crystal; symmetry; functional; remark; net magnetization [μB/atom]
Co3SiP5; Pmn21; r²SCAN; the magnetic order is undecided; 0.00
GaSb2O6; P4_2/mnm, #136; r²SCAN; -; 0.00
Ge2(OH)Br·H2O; Cm, #8; r2SCAN+rVV10; -; 0.00
Y3BCF; P-3m1, #164; r²SCAN; the magnetic order is undecided; 0.08
RbCo2P2; I4/mmm, #139; r²SCAN; -; 0.00
SrYHg2; Fm-3m, #225; GGA-PBE; -; 0.00
InSb5; P-3m1, #164; r2SCAN+rVV10; -; 0.00
PMN; Cmmm, #65; r²SCAN; -; 0.00
KBaP; P-62m, #189; r²SCAN; -; 0.00
SrNiPt2Al2; Cmmm, #65; GGA-PBE; -; 0.00
TlAu2InS4; P2/m, #10; r²SCAN; -; 0.00
LaCd2SbO6; R3; r²SCAN; -; 0.00
MgZrOs2; Fm-3m; r2SCAN+rVV10; -; 0.00
Th2Tc3Al; Cmcm, #63; r²SCAN; -; 0.00
Li2WO4·H2O; P2_1, #4; GGA-PBEsol; -; 0.00
ordered TlI0.5Cl0.5; R-3m, #166; r2SCAN+rVV10; -; 0.00
Mg7H10F4; C2/m, #12; HSE; -; 0.00
NiCu2Zn; P4/mmm, #123; r²SCAN; -; 0.00
LiZnO; R-3m, #166; rev-vdW-DF2; -; 0.00
Ca2BeN2; I4/mmm, #139; r²SCAN; -; 0.00
RuPdP6; C2/m; r²SCAN; -; 0.00
Rb2Po2O5; Pba2; r²SCAN; -; 0.00
Sc3TlB; Pm-3m, #221; r²SCAN; -; 0.00
hexagonal Rb3Bi; P63/mmc; r2SCAN+rVV10; -; 0.00
rock-salt GeSe; Fm-3m; r2SCAN+D4; -; 0.00
KNa2Ag3Sb2; R-3m, #166; r²SCAN; -; 0.00
Na2SnSe3; P21/c; r2SCAN+rVV10; -; 0.00
Ba4Bi2O; I4mm, #107; HSE; -; 0.00
Sr2MgAl3; R-3m, #166; r²SCAN; -; 0.00
TaVN2; P-6, #174; r²SCAN; the magnetic order is undecided; 0.00
Cs3H(SH)2; C2/m, #12; r2SCAN+rVV10; -; 0.00
RbLuSn2O6; C2/m, #12; r²SCAN; -; 0.00